Simulation summary

Calculations on GaAlZnLaGe (No. 99) with DFT (r2SCAN) yield a formation energy of -0.50 eV per atom.
With SevenNet-l3i5 (machine-learned potential), we obtain for Ca2SiSe4 (Cmmm) a formation energy of -1.18 eV per atom.
Calculations on Al₂Cu₃Pt₃ (No. 47) with PET-OMat-S (machine-learned potential) yield a formation energy of -0.59 eV per atom.
With MACE-MPA-0 (machine-learned potential), we obtain for Tl₄SrBaSe₄ (No. 10) (remark: doubtful: it includes the strain energy of another functional's geometry) a formation energy of -1.03 eV per atom.
With DFT (r2SCAN), we obtain for AlNi₂Ca (No. 123) a formation energy of -0.22 eV per atom.
With SevenNet-l3i5 (machine-learned potential), we obtain for AlPd₇ (No. 139) a formation energy of -0.34 eV per atom.
Calculations on Al₄Ni₃Ru₂Ti (No. 99) with DFT (r2SCAN) yield a formation energy of -0.71 eV per atom.
With DFT (r2SCAN), we obtain for SrCuO2 (Cmmm) a formation energy of -1.86 eV per atom.